Computed values

formula & symmetry & system & method & remark & energy of H2S's fragments side by side in r2SCAN [eV] \\
\hline
Mg$_5$RhPd$_5$Bi (001) surface & Pmmm & - & r2SCAN & on (001), S next to Pd, H to Mg and Pd & -0.18 \\
Co2NiSn3 & P6/mmm & (0001) surface & r2SCAN & on the Ni3Sn side of (0001), next to Ni & -1.40 \\